First-principles data

At the r2SCAN+rVV10 level, single Pt atom on free-standing graphene with a six-atom vacancy (one ring removed) whose 6 edge atoms are substituted by N (as adsorbed) (remark: the spin state depends on the k-mesh) shows a Hirshfeld magnetic moment of Pt of 0.80 μ_B and a total magnetic moment of 1.04 μ_B.